PBE run on half-Heusler LuNiBi finished: softest optical mode frequency at q = 0 (negative if unstable) = 124.3 cm^-1
vdW-DF2 run on Cd3SeTe2 in P3m1, no. 156, -3.6% uniaxial strain along [0001] finished: mean atomic volume = 37.1 Å³/atom
PBEsol run on ordered CdS0.25Te0.75 in Pmm2, no. 25 finished: softest optical mode frequency at q = 0 (negative if unstable) = 33.17 cm^-1
PBE run on Lu2Ni2In in P4/mbm, no. 127 finished: mean atomic volume = 18.9 Å³/atom